{"formula": "4H-SiC", "sg": "P63mc", "case": "vacancy of Si, 4H polytype, charge -1, spin 3/2, on the hexagonal site of Si, about C3v symmetry, nucleus: C with 4 Si at 1.88 to 1.91 Å, 2.96 Å from the atom with the most spin, mean of 6 alike", "xc": "r2SCAN on HSE06 geometries", "remark": "in a test radical the isotropic part was over 25% off the all-electron value", "isotropic ¹³C hyperfine coupling a [MHz]": 5.18, "axial ¹³C hyperfine coupling b (A∥ = a + 2b) [MHz]": 1.44}